crystal	space group	system	functional	remark	result
monoclinic hafnium oxide	-	complex formed by a zirconium dopant on a hafnium site and a nitrogen dopant on an oxygen site (Zr_{Hf}–N_{O}), charge +2, spin 1/2, on the O site with 3 Hf at a mean 2.08 Å, about C1 symmetry, nucleus: Hf with 6 O at 2.05 to 2.23 Å and 1 N at 2.24 Å, 2.24 Å from the atom with the most spin	DD-PBE0 on HSE06 geometries	the isotropic part lacks core polarization	isotropic component of the ¹⁷⁷Hf hyperfine tensor -14.5 MHz; ¹⁷⁷Hf anisotropic hyperfine parameter b (A∥ = a + 2b) -0.77 MHz
the reaction Mo(CH2CHCH2)Cp(CO)2* → Mo(CH2CCH2)Cp(CO)2* + H* on Mo(111)	-	-	RPBE//rev-vdW-DF2	this method puts whole depositions too far uphill	reaction energy at infinite separation of the adsorbed species -0.53 eV
interstitial H near the interface of Al2O3 on cation-terminated In0.5Ga0.5As(001)	-	0.1 Å into the amorphous Al2O3 from interface 1, the upper cation-terminated (001) face of In0.5Ga0.5As against Al2O3, bonded to 1 O at charge +1, bonded to 1 O at charge -1	HSE06	one site in one model; the H stays a proton, with its electrons on the stack's own atoms	total spin moment in charge state -1 0.00 μ_B; shortest interatomic distance from the H atom to a bonded neighbour, O, charge state -1 0.990 Å; IAO atomic charge of H for the defect in charge state -1 0.40 e
antiferrodistortive strontium titanate	-	complex formed by interstitial hydrogen and the strontium vacancy (Hᵢ–V_{Sr}), q = -1, point group Cs	r2SCAN	the perfect host has unstable modes in r2SCAN	H–O bond length at the defect 0.968 Å; H...O separation between the hydrogen of the defect and the closest acceptor it points towards 2.571 Å; total spin magnetic moment 0 μ_B
reaction CO* → C* + O* on Si-terminated tetragonal WSi2(112) precovered with 9.6 CO per nm²	-	A = 1.24 nm²	optB88-vdW//rev-vdW-DF2	the same calculation in rev-vdW-DF2 missed its lab check on clean surfaces' barriers; the layer has a lower arrangement that the search missed; the surface itself rearranges; the search may have missed a lower arrangement of the layer; may include a further rebuilding of the surface; the layer is metastable	transition-state energy relative to the gas-phase reactant 0.39 eV; transition-state energy relative to that on the clean surface, both referenced to the gas phase 0.35 eV
a free-standing (110) film of 10 cation layers cut from rock salt (Fm-3m) AlN	-	2×2 cell, with 5 H2O taken up on each face per 46 Å² cell	r2SCAN+rVV10	not checked against measurements	ECoN in cation layer 1 from the surface (mean of both sides) 5.8; ECoN in cation layer 2 from the surface (mean of both sides) 5.9; ECoN in cation layer 3 from the surface (mean of both sides) 6.0; ECoN in cation layer 4 from the surface (mean of both sides) 6.0; ECoN in cation layer 5 from the surface (mean of both sides) 6.0
Sr adatom on free-standing 1L 1H-WS₂ with one top-face S atom exchanged for O	-	-	rev-vdW-DF2 on r2SCAN+rVV10 geometries	the same calculation in r2SCAN+rVV10 missed its lab check	adsorption energy at the most stable site, relative to the isolated atom (positive = bound) 1.60 eV; ΔETS for atom permeation, referenced to the gas-phase atom 6.97 eV; lowest-energy-site energy with respect to an adatom on the pristine monolayer -0.75 eV; energy difference between the penetration transition state and an adatom on the pristine sheet, positive if the transition state is higher 7.83 eV
clean copper (110) surface	-	ordered monolayer of the carboxylic acid C19H38O2 (R-COOH → RCOO* + ½ H2, R = octadecyl), Γ = 5.58 molecules nm⁻², 1/cell	optB88-vdW on rev-vdW-DF2 geometries	not checked against measurements; noisy by about 0.05 eV	surface work function prior to functionalisation 4.77 eV
CoSi2	Fm-3m	Os on Si's site, rich limits set by the pure elements or spontaneous vacancies, ignoring other compounds	r2SCAN	not checked against measurements	solution energy of Os under Co-rich conditions, relative to bulk Os 0.32 eV; solution energy of Os under Si-rich conditions, relative to bulk Os 0.93 eV
α-alumina	-	mercury dopant on an aluminum site (Hg_{Al}), N↑ − N↓ equivalent to 1 μB at q = -2 and 0 μB at q = -3	DD-r2SCAN	-	ΔQ (-2/-3) 2.30 amu^½ Å; maximum atomic displacement between charge states -2 and -3 0.14 Å
antipolar Pbca phase of HfO₂ with Be substituted on 3.12% of the cation sites and 1.56% of the O sites vacant for charge compensation	-	film constrained in plane to the (001) net of the polar phase, biaxially strained by 0%, own lowest-energy orientation, alloy modeled by one Hf₃₁BeO₆₃ SQS	HSE06 on r2SCAN+rVV10 geometries	not checked against measurements	energy difference from the polar Pca2_1 film, E − E_film(Pca2_1) -3.9 meV per formula unit
wurtzite GaN	P63mc	Fe on Ga's site next to Li on Ga's site, charge -2, spin 5/2, about Cs symmetry, nucleus: Li with 4 N at 2.03 to 2.08 Å, part of the defect, 3.13 Å from the atom with the most spin	PBEsol on HSE06 geometries	-	isotropic hyperfine constant a(⁷Li) 0.93 MHz; ⁷Li dipolar hyperfine coupling T (A∥ = a_iso + 2T) 0.93 MHz; ⁷Li quadrupolar coupling constant CQ -0.06 MHz; net spin within the atom's Voronoi cell 0.014 electrons
2H-MoS2 (P63/mmc) with Fe on 4.17% of the Mo sites (7.7×10²⁰ cm⁻³)	-	bulk layered crystal, periodic array of neutral dopants, at the undoped r2SCAN+rVV10 lattice, site symmetry mm2, no spin-orbit coupling	LAK on r2SCAN+rVV10 geometries	not checked against measurements; another form is close in energy, and other methods may prefer it	proportion of the CBM wavefunction residing on Fe 7.1 %; minority-minus-majority spin splitting of the conduction band minimum (CBM) -0.074 eV
clean β-Ga₂O₃(010) surface	-	band of the Mo-O stretch of O bonded to two Ga and Mo (mixed with the Ga-O stretch of O bonded to two Ga and Mo; skeletal bend at Ga bonded to five O; one mode per cell) at the reacting site after the step MoO2Cl2 → MoO2Cl* + Cl*, simulation cell of 1.4 nm²	rev-vdW-DF2	not checked against measurements; other bonds also changed, which the equation doesn't show; the product may have lower forms	infrared intensity I⊥ (per cell, field perpendicular to the surface plane) 18 km/mol
O adatom on Mg(0001)	-	-	RPBE	the same calculation in r2SCAN+rVV10 missed its lab check on barriers	activation energy for adatom hopping along the easiest direction 0.758 eV
3C-silicon carbide	F4̄3m	carbon self-interstitial (Cᵢ), N↑ − N↓ equivalent to 1 μB at q = +1 and 2 μB at q = 0	r2SCAN	the spin is unsure; such values missed their lab check	Franck–Condon relaxation energy in charge state +1 after a vertical transition from charge state 0 0.43 eV; HR factor, q = +1, starting at the q = 0 geometry 6.4; effective phonon energy ħΩ in charge state +1, along the +1/0 configuration coordinate 61 meV; Franck–Condon relaxation energy in charge state 0 after a vertical transition from charge state +1 0.46 eV; HR factor, q = 0, starting at the q = +1 geometry 6.9; effective phonon energy ħΩ in charge state 0, along the +1/0 configuration coordinate 61 meV
wurtzite InN	P63mc	Br on N's site, with the pure elements as reservoirs	r2SCAN with HSE06 band edges	an unsure finite-size correction; not converged with the cell's size; not checked against measurements	formation energy for EF in the middle of the band gap -1.42 eV; most stable charge state with the Fermi level at midgap 2 e
fluorinated TiO₂(101) (anatase) bearing 5.2 terminal F/nm² and 5.2 bridging F/nm²	-	etch step *TiF + *O + HF(g) + HF(g) → *TiF-F + *O-H + HF(g), where F is shared with Ti (HF splitting its H-F bond over TiF and O, with a second HF as the proton's relay), at a site with one Ti that starts bonded to O at 1.86, O at 1.93, O at 1.93, O at 1.96, O at 2.00 and F at 1.98 Å, 1.16 nm² cell	r2SCAN+rVV10	-	bond length d_Ti–F in the product for the bond formed in the reaction 2.03 Å; bond length d_O–H in the product for the bond formed in the reaction 0.98 Å
a-In-Zn-O (cation ratio In:Zn = 1:3)	-	Zn atom (neighbours O at 1.96, 2.08, 2.09 and 2.22 Å; H at 1.88 Å; nearest metal Zn at 2.96 Å; 1.88 Å from the defect) at an O vacancy holding one H (charge +1; as H on metal; the missing O was bonded to 4 Zn; nearest metals Zn at 1.9 Å, Zn at 2.0 Å, Zn at 2.0 Å, Zn at 3.0 Å and Zn at 3.5 Å)	LAK on r2SCAN geometries	such values missed their lab check; a learned potential made the glass	zinc-67 quadrupolar coupling C_Q 13.5 MHz; EFG tensor asymmetry 0.69
zinc-blende ZnS	-	scandium dopant on a zinc site (Sc_{Zn}), N↑ − N↓ equivalent to 0 μB at q = +1 and 1 μB at q = 0	HISS	such values missed their lab check	Franck–Condon relaxation energy in charge state +1 after a vertical transition from charge state 0 0.41 eV; HR factor, q = +1, starting at the q = 0 geometry 12; effective phonon energy ħΩ in charge state +1, along the +1/0 configuration coordinate 32 meV; Franck–Condon relaxation energy in charge state 0 after a vertical transition from charge state +1 0.40 eV; HR factor, q = 0, starting at the q = +1 geometry 12; effective phonon energy ħΩ in charge state 0, along the +1/0 configuration coordinate 31 meV
α-cristobalite SiO₂(101) slab bearing 4.9 single silanols (≡Si-OH) per square nanometer of surface	-	band of the symmetric C-H stretch of CH3 bonded to Si (3 modes per cell) at the reacting site before the step O-SiMe3* + WF6 → O-WF5* + SiMe3F (earlier: SiMe3(NMe2) binds at O-H and loses NMe2 as HNMe2), simulation cell of 1.6 nm²	r2SCAN+rVV10	-	avg. bond length (stretching bonds) 1.095 Å; axial component of the bond's Cartesian interatomic force constant 30.0 eV/Å²
(2×1) reconstruction of clean Si(001)	-	band of the Si-H stretch of SiH bonded to three Si (one mode per cell) at the reacting site after the step GeH3CH3(g) → GeH2CH3* + H* (at the two atoms of one dimer (bare Si and bare Si)), simulation cell of 2.4 nm²	r2SCAN+rVV10	the product may have lower forms	harmonic vibrational wavenumber ν̃ 2157 cm-1; Morse-corrected vibrational frequency 2077 cm-1; harmonic wavenumber after deuteration (H → D) 1551 cm-1
reaction Si2H6* → 2 SiH3* on Ni/Si-terminated NiSi(111) precovered with 1.9 Me-amd per nm²	-	1.54 nm² cell, Me-amd: N,N'-dimethylacetamidinate	harmonic transition-state theory on RPBE//rev-vdW-DF2	the search may have missed a lower arrangement of the layer; the barrier may be far too high, as the top wasn't joined to the reactant; getting through the layer probably has a higher barrier; no saddle, as the path falls straight to the products	log10 of the reactive sticking probability at 300 °C, assuming no blocking by the layer -13.5
gas-phase electron-impact dissociative ionization e + PCl₂(NiPr₂) → PCl₂⁺ + NiPr₂ + 2e	-	-	PBE0-D3(BJ)//ωB97X-D3(BJ)	not checked against measurements	Eth (thermochemical, 0 K) 11.65 eV